{"compound": "(011̄2)-oriented Rh₂Rb₃I₉ surface", "space_group": "R3̄c", "method": "band alignment (HSE06, as a correction to r²SCAN+rVV10)", "remark": "about 0.7 eV more on a face of like energy", "barrier for electrons from rutile TiO2 by HSE06 at the most stable face [eV]": 0.59}